a single Au adatom on monolayer 1T-SnS2; HSE06//r2SCAN+rVV10 (remark: the same calculation in r2SCAN+rVV10 missed its lab check on barriers; the program warned about an electronic state; may depend on the cell and k-mesh); adatom migration barrier for hopping in the most favorable direction 0.509 eV
isolated Cr adatom on Ag(111); RPBE (remark: the same calculation in r2SCAN+rVV10 missed its lab check on barriers); adatom migration barrier for hopping in the most favorable direction 0.035 eV